{"compound": "ThGa2", "space_group": "I41/amd", "method": "r²SCAN+rVV10", "density [g/cm^3]": 9.37, "energy above the convex hull of competing phases [meV/atom]": -102, "E_coh per atom [eV/atom]": 4.89, "N(E_F) [per eV per atom]": 0.12}
{"compound": "monticellite (CaMgSiO4)", "space_group": "Pnma", "method": "r2SCAN", "net spin moment [Bohr magnetons per atom]": 0.00}
{"compound": "TaS2Cl2", "space_group": "P-1", "method": "HSE06", "computed minimum vertical gap between the valence and conduction bands [eV]": 2.48}
{"compound": "CsCaHfF7", "space_group": "Pbcm", "method": "r2SCAN", "ΔH_f [eV/atom]": -3.97}
{"compound": "Rb2Pd2Pt(001)", "space_group": "C2/m", "method": "r2SCAN", "vacuum work function [eV]": 2.24}
{"compound": "MgPo", "space_group": "F-43m", "method": "r²SCAN+rVV10", "net spin moment [Bohr magnetons per atom]": 0.00}
{"compound": "Ni3OsIr4", "space_group": "P-4m2", "method": "r2SCAN", "ΔH_f [eV/atom]": 0.06}
{"compound": "Y2Zr4C3N3", "space_group": "P-3m1", "method": "r2SCAN", "density [g/cm^3]": 6.43, "energy above the convex hull of competing phases [meV/atom]": 3, "E_coh per atom [eV/atom]": 7.19, "N(E_F) [per eV per atom]": 0.13}
{"compound": "K3RhCl6", "space_group": "P21/c", "method": "HSE06", "computed energy band gap [eV]": 3.57}
{"compound": "YPt(010)", "space_group": "Cmcm", "method": "r2SCAN", "remark": "on (010), nearest to Pt and Y", "energy of dissociatively adsorbed CH4 with adjacent fragments, using the r²SCAN functional [eV]": -0.15}
{"compound": "LuRu2P2(001)", "space_group": "I4/mmm", "method": "RPBE", "RPBE E_ads(N2, molecular) [eV]": -0.45}
{"compound": "trirutile Al2TeO6", "method": "PBE-1/2", "E_g^dir − E_g (PBE-1/2) [eV]": 0.00}
{"compound": "TlBi(PO4)2", "space_group": "I-4", "method": "HSE06", "computed energy band gap [eV]": 2.50}
{"compound": "4H polytype of SiC containing 10^20.3 Al atoms/cm³ and 10^19.8 Ge atoms/cm³ as dopants after growth at 1400 °C with anion share 1", "method": "VASP (PBEsol with hybrid band edges)", "base-10 logarithm of the hole concentration per cm³": 16.99, "log10 of the compensating charge density in e/cm³": 19.18, "dopant chemical potential relative to saturation [eV]": 0.660}
{"compound": "Mo9Ge", "space_group": "P4/nmm", "method": "r2SCAN", "net spin moment [Bohr magnetons per atom]": 0.00}
{"compound": "B2 OsSi", "experiment": "OsSi (P213): formation enthalpy -65.2 kJ/mol (298 K)", "method": "r2SCAN", "ΔH_f [eV/atom]": -0.35}
{"compound": "Ni17Ag6Ge3", "space_group": "P-1", "system": "(001) surface", "method": "RPBE", "E_ads(O) from RPBE [eV]": 2.39, "energy of adsorption of OOH (GGA-RPBE) [eV]": 4.00, "ΔE_O* − ΔE_OOH* from RPBE [eV]": -1.61}
{"compound": "DyFeSi", "space_group": "P4/nmm", "experiment": "saturation moment per atom 1.73 μB (PbFCl type)", "method": "r2SCAN", "remark": "4f moments left out", "maximum on-site magnetic moment [Bohr magnetons]": 2.34, "μ_0M [T]": 0.00, "magnitude of the spin polarization at the Fermi level [%]": 0.0, "FM stabilisation energy against the most favourable competing order [meV per magnetic atom]": -18}
{"compound": "Na3ScBr6", "space_group": "P-31c", "method": "r²SCAN+rVV10", "density [g/cm^3]": 3.40, "energy above the convex hull of competing phases [meV/atom]": 13, "E_coh per atom [eV/atom]": 3.50}
{"compound": "HgZnO2", "space_group": "R-3m", "method": "HSE06", "computed energy band gap [eV]": 2.24}
{"compound": "ErPt(110)", "space_group": "Cmcm", "method": "r2SCAN", "vacuum work function [eV]": 2.60}
{"compound": "ErPd2Si2(103)", "space_group": "I4/mmm", "method": "RPBE", "E_ads(N) from RPBE [eV]": -1.17}
{"compound": "CsRh2B2", "space_group": "I4/mmm", "method": "r²SCAN+rVV10", "atomic volume [Å3/atom]": 20.0}
{"compound": "U2V2O11(100)", "space_group": "C2/m", "method": "r²SCAN+rVV10", "surface energy σ [J m⁻²]": 0.50}
{"compound": "HfN on GaN with a 14-plane AlN interlayer (strain −2%, indium in plane no. 2 of the channel)", "method": "Our DFT code (PBE)", "remark": "planes in order from the GaN", "sheet carrier concentration [10¹²/cm²]": 42.5, "minimum nitride-plane buckling [angstrom]": 0.60, "2D electron gas depth [angstrom]": 3.68, "subband energy separation [eV]": 1.06}
{"compound": "La3AsS3", "space_group": "Cc", "method": "r²SCAN+rVV10", "net spin moment [Bohr magnetons per atom]": 0.00}
{"compound": "InAs incorporating 47% GaAs and 10^20.11 zinc atoms per cm³, grown at 900 °C with anion share 0.65 under a hydrogen pressure of 10^−1 bar and subsequently heat-treated at 400 °C", "method": "HSE (33% exact exchange) defect energies in mass action", "remark": "in holes, at the solubility limit", "log10 doping limit (cm⁻³)": 20.00}
{"compound": "MgRhP(112)", "space_group": "Pnma", "method": "PET-MAD, on a structure that it relaxed and DFT didn't", "MLIP adsorption energy E_ads of H at the MLIP-relaxed geometry [eV]": -0.48, "ΔE_ads of CO (ML potential for both geometry optimisation and energy) [eV]": -1.46, "MLP-predicted E_ad of H minus that of CO on the MLP-relaxed structure [eV]": 0.97}
{"compound": "MgMoO3", "space_group": "P-1", "method": "r2SCAN", "shear modulus μ [GPa]": 91, "Young's modulus [GPa]": 235}
{"compound": "SrPd2As2", "space_group": "I4/mmm", "method": "r2SCAN", "ΔH_f [eV/atom]": -0.84}
{"compound": "BaBePH", "space_group": "P3m1", "method": "r²SCAN+rVV10", "atomic volume [Å3/atom]": 17.2}
{"compound": "W(210)", "space_group": "Pm-3n", "experiment": "W (bcc, Im-3m): mean surface energy 2.8 J/m²", "method": "PBE", "surface energy σ [J m⁻²]": 3.45}